Compound	System	Theory	d<sub>avg</sub>(Fe–Cl) [Å]	Hydrogen-bond number N<sub>HB</sub> (donor: solute, acceptor: outer waters)	n<sub>HB</sub> accepted from outer-shell waters
aqueous [FeCl4]²⁻	tetrahedral, quintet	B3LYP-D4/C-PCM with 12 explicit outer waters	2.357	0.00	10